Calculated properties

Q: What does HSE give for the (100) surface plane of tetragonal LaTiAlGe₂ in No. 119 (4.1 Å film)?
A: The computed lowest direct bandgap is 0.435 eV.

Task: estimate the HSE12s result for the (11-20) surface plane of rhombohedral KBiSSe in No. 160 (6.2 Å film).
Answer: computed lowest direct bandgap 1.737 eV

Experimentally, bulk Ga0.5In0.5P (alloy, F-43m) has a band gap of 1.9 eV (298 K, direct, random alloy (disordered Ga/In)).
Q: What does mTASK give for the (010) surface plane of monoclinic InGaP₂ in No. 8 (10.0 Å film)?
A: The computed lowest direct bandgap is 2.319 eV.

Task: estimate the LDA result for the (110) surface plane of tetragonal AgAlO₂ in No. 122 (7.0 Å film).
Answer: computed lowest direct bandgap 1.434 eV

Q: What does GGA-PBEsol give for KRhSe2 in R-3m?
A: The computed lowest direct bandgap is 0.891 eV.

Q: What does r2SCAN+SOC give for Sr2CN2F2 in P-3m1?
A: The computed lowest direct bandgap is 4.111 eV.

Task: estimate the HSEsol result for Cs2GeI4 in I4/mmm.
Answer: computed lowest direct bandgap 1.443 eV and mh* (harmonic average over directions) 0.154 m_e

Q: What does HSE12 give for the (11-20) surface plane of rhombohedral CsLiTlBi in No. 160 (7.3 Å film)?
A: The computed lowest direct bandgap is 1.031 eV.

Task: estimate the N12-SX result for the (111) surface of Ba2OsH6 in Fm-3m (13.8 Å film).
Answer: computed lowest direct bandgap 1.914 eV

Experimentally, bulk PbCl2 (orthorhombic, Pnma) has a band gap of 4.86 eV (5 K, from n=1 and n=2 excitons, assumed hydrogenic, exciton series).
Task: estimate the HSE result for the (001) surface plane of cotunnite PbCl₂ (19.9 Å film).
Answer: computed lowest direct bandgap 3.886 eV

Task: estimate the r²SCAN result for rhombohedral MgPb₃S₄ in No. 166.
Answer: computed lowest direct bandgap 1.034 eV

Task: estimate the HSE12 result for the (100) surface plane of tetragonal HgZn₂Te₃ in No. 119 (6.6 Å film).
Answer: computed lowest direct bandgap 2.243 eV